DFT results

## bare W(110), reaction SiH2(NEt2)2 → SiH(NEt2)2* + H* (SiH2(NEt2)2 = bis(diethylamino)silane) at a full inhibitor layer of butanethiol (bound by BuSH → C4H9* + S* + ½ H2; 2.7 per nm²), less one molecule per cell,, 1.48 nm² cell, gas at 10 Pa
transition-state theory on r2SCAN+rVV10 results
remark: not checked against measurements; an unconfirmed saddle; assumes that the H is carried off; with estimated vibrations
log10(r_net / s⁻¹) per site at 150 °C, competing reactions neglected: 4.3
log10(r_net / s⁻¹) per site at 250 °C, competing reactions neglected: 4.2
log10(r_net / s⁻¹) per site at 350 °C, competing reactions neglected: 4.2

## amorphous SiC:H dielectric whose H atomic fraction is 42% (represented by Si40C44H60), reaction Si-Si + H2 → Si-H + H-Si of one molecule with one Si-Si bond, at one 2.4 Å bond picked as typical, with the attacked Si bonded to 3 C and 1 Si, and the leaving Si to 1 H, 1 C and 2 Si at angles of 106°, 107° and 115° to the bond
PBE0-D3(BJ) on r2SCAN+rVV10 geometries results
remark: the same calculation in r2SCAN+rVV10 missed its lab check on reaction energies; the glass is a bond-switching model
reaction energy ΔE referenced to the isolated molecule and the bare glass, negative if favorable: 0.77 eV

## α-cristobalite SiO2(101) with 4.9 F per nm², etch step (*O)SiF3 + HF(g) + H2O(g) → *OH + H2O(g) + SiF4(g) (HF breaking the last Si-O back bond, with H2O as the proton's relay; once the site has reacted with 2 HF), 1.63 nm² cell
r2SCAN+rVV10 results
ΔZPE for co-adsorption of both molecules prior to reaction: 0.19 eV
zero-point energy correction to the reaction energy from separated reactants to separated products: 0.07 eV

## Pt2Si(211) surface [I4/mmm, tetragonal], outer planes as cut: Pt/Si/Pt/Pt at depths of 0.0/0.4/0.8/1.7 Å, axes: 4.0 × 4.0 × 6.0 Å
rev-vdW-DF2 results
remark: not checked against measurements
workfunction: 5.10 eV
measured: Pt2Si (I4/mmm): work function = 5.6 eV (approximate mid-value of reported values)

## gas-phase protolysis Rh(C2H4)2Cp + HI → Rh(C2H4)2I + CpH
ωB97X-D3(BJ) results
entropy change of the reaction at 298 K and 1 bar: 33.0 J/(mol K)
ΔZPE of reaction: 8.5 kJ mol⁻¹

## AlRu [Pm-3m, cubic], substitutional Ga on the Ru sublattice at an anti-phase boundary on (110), R = 1/2[1-11], after in-plane sliding away from the ideal structure
PBEsol on r2SCAN geometries results
remark: not checked against measurements; the reference site may not be converged
E_seg at the site nearest the fault plane, negative for binding: 0.069 eV
minimum segregation energy among sites near the fault, negative if attractive: -0.012 eV

## reaction Ru(acac)3* + H* → Ru(acac)2* + Hacac* on Ru/Si-terminated CsCl-type RuSi(110), Hacac: acetylacetone (enol), acac: acetylacetonate
harmonic transition-state theory on rev-vdW-DF2 results
remark: this method missed its lab check on barriers; the path may rise further; only an estimate, as no saddle converged
log10 of the forward rate constant in site⁻¹ s⁻¹ at 200 °C and unit coverages: -1.5
log10 of the forward rate constant in site⁻¹ s⁻¹ at 300 °C and unit coverages: 1.1
log10 of the forward rate constant in site⁻¹ s⁻¹ at 400 °C and unit coverages: 3.0
log10 of the reverse rate coefficient in s⁻¹ per surface site at 300 °C, for unit coverages of the reacting species: -10.2

## diamond cubic Si, C–vacancy pair (V_Si–C_Si), total spin moment of 1 μB in the -1 charge state and 0 μB in the -2 charge state
DD-r2SCAN results
remark: the spin is unsure; a lower electronic state was found; such values missed their lab check
emission FWHM at 0 K for hole capture in charge state -2: 0.08 eV

## antipolar Pbca Hf0.5Zr0.5O2 co-doped with 6.25% La and 6.25% Al on the cation sublattice and charge-compensated by 3.12% vacancies on the O sublattice, stress-free, Hf14Zr14La2Al2O62 SQS supercell, one configuration
r2SCAN+rVV10 results
remark: not checked against measurements; the polar phase is strongly distorted
energy difference from the polar Pca2_1 phase, E − E(Pca2_1): -7.7 meV per formula unit

## bare Mo(110) surface, inhibitor layer of CF3COOH (bound by CF3COOH → C2OF3* + O* + ½ H2), cell footprint 1.54 nm²
optB88-vdW//r2SCAN+rVV10 results
remark: r2SCAN+rVV10 missed its lab check on layers' densities and losses; the first product reacted further
maximum coverage before sites run out or added molecules gain over 2.0 eV less than the first: 3.9 molecules per nm²

## a Si dangling bond (backed by two O and one Si) near the interface of SiO2 on Si(110), 1.4 Å into the amorphous SiO2 from interface 1, total charge 0, reaction: Si-H → H in one of that atom's back bonds
r2SCAN meta-GGA results
remark: one path at one site in one model; the bonds that change differ from those named; a lower spin state wasn't relaxed; only H's modes are counted; the same calculation in HSE06 missed its lab check
ZPE correction to E_a,fwd with ordinary hydrogen (protium): -0.058 eV
ZPE correction to E_a,fwd with D in place of H: -0.041 eV
zero-point contribution to the barrier of the back reaction with hydrogen: -0.036 eV
ΔZPE of the reverse barrier with deuterium: -0.025 eV
ΔZPE of reaction for H: -0.022 eV
zero-point energy correction to the reaction energy, with deuterium: -0.015 eV

## hydroxylated w-ZnO(0001) with 5.6 bridging OH nm⁻², reaction BuSH → SBu* + H* (by S-H scission; BuSH = butanethiol), 1.08 nm² supercell, gas pressure 10 Pa
transition-state theory on ωB97M-V//r2SCAN+rVV10 results
remark: r2SCAN+rVV10 missed its lab check on sticking probabilities; includes a rearrangement of the surface; no saddle was found; other bonds change too; the polar slab has an unscreened field; the product can fall back, so it assumes a further step that takes 1 s
log10(r_net / s⁻¹) per site at 150 °C, competing reactions neglected: 4.4
log10(r_net / s⁻¹) per site at 250 °C, competing reactions neglected: 3.4
log10(r_net / s⁻¹) per site at 350 °C, competing reactions neglected: 0.7
log10(r_net / s⁻¹) per site at 450 °C, competing reactions neglected: -1.3

## coherent epitaxial Rh film on Al(100)
r2SCAN+rVV10 results
remark: this method missed its lab check on wetting
film growth energy per atom for ML 1 with unstrained bulk metal as the reference (negative sign = wetting): -0.56 eV
film growth energy per atom for monolayer 2, referenced to the relaxed bulk metal: 0.51 eV
film growth energy per atom for monolayer 3, referenced to the relaxed bulk metal: 0.04 eV
change in surface energy on adding the first monolayer, relative to the bulk metal: -1.13 J/m^2
−E_ads per atom for the first monolayer, relative to free atoms (positive = bound): 6.35 eV
energy per atom for the first ML to go subsurface, under the outermost substrate layer: -1.36 eV

## a-In–Ga–Zn–O with cation ratio In:Ga:Zn = 2:1:1, In atom (neighbours O at 2.12, 2.16, 2.17 and 2.26 Å; nearest metal In at 3.16 Å; 1.87 Å from the defect) with the most spin in its sphere at an O vacancy (charge +1; the missing O was bonded to 2 In and 1 Ga; nearest metals In at 1.9 Å, Ga at 2.2 Å, In at 2.2 Å, Zn at 3.8 Å and In at 3.9 Å)
r2SCAN meta-GGA results
remark: a learned potential made the glass; this form is never the stable one in HSE06
s contribution to the local spin moment in the PAW sphere: 0.117 electrons
p component of the local spin magnetization in the PAW sphere: 0.100 electrons
local d spin magnetization in the PAW sphere: 0.000 electrons

## clean GaAs(001)-c(4×4)α, reaction Ga(CH3)3(g) → Ga(CH3)2* + CH3* (dissociative adsorption; Ga(CH3)2 goes to the As atom and CH3 to the Ga atom) at the two atoms of one dimer (bare Ga and bare As), the dimer is the middle one of its block, 1.28 nm² cell
r2SCAN+rVV10 results
remark: this method missed its lab check on barriers; no saddle was found; the barrier from the intact adsorbed state is unknown
activation barrier relative to the start of the reaction pathway: 0.00 eV

## zinc-blende GaSb [F-43m, cubic], C dopant on a Ga site (C_Ga), q = +1, n_def = 1 × 10²⁰ cm⁻³, no scattering by free carriers
HSE06 (partly with r2SCAN force constants) + T-matrix and Boltzmann transport results
remark: the same calculation in r2SCAN missed its lab check on dopants that give free carriers; the defect's scattering is probably a little low
κ_lat at 300 K with the defect modeled as a pure force-constant perturbation: 29.8 W/(m·K)